In3 O4 (Fd3̄m) / GGA-PBEsol / electronic density of states near the Fermi level (within about 0.4 eV) 0.187 states/eV per atom